Simulation summary

GaAlN2(11-20) surface (P3m1, No. 156), 9.4 Å thick film by DFT (PBE) → electron affinity 3.4 eV
ilmenite-type ZnSnO3(0001) surface (R-3, No. 148), 9.5 Å thick film by DFT (PBE) → electron affinity 4.9 eV
Ag2CO3 (P21/m), (001) surface, 14.8 Å film by DFT (PBEsol) → electron affinity 5.4 eV
In2S3(10-11) surface (R-3c, No. 167), 5.5 Å thick film by WC → electron affinity 4.7 eV
BeSiP2, (11-20) film, with a thickness of about 11 Å, orientation given in the ordered crystal's own axes by LAK → electron affinity 5.0 eV
GeSSe, neutral point defect Se(S) in a sheet, calculated in a cell of 48 atoms by HSE06@PBE (remark: doubtful) → electron affinity 5.8 eV
Pb2SSe(11-20) surface (R-3m, No. 166), 4.3 Å thick film by DFT (PBEsol) → electron affinity 3.1 eV
GaB2As3 (Cmc21), (110) surface, 10.7 Å film by PBE+D4 → electron affinity 3.8 eV
scotlandite (PbSO3), (0 1 0) face, 10.6 Å thick film by DFT (PBE) → electron affinity 2.9 eV
antifluorite Na2O(1 1 1) surface, 9.6 Å thick film by DFT (PBE) → electron affinity 1.0 eV
Zn2SSe(11-20) surface (P3m1, No. 156), 4.0 Å thick film by PBEsol+D3(BJ) → electron affinity 3.1 eV
Hf2TiS6 (C2/m, No. 12), sheet, 2-layer slab by DFT (PBEsol) → electron affinity 5.8 eV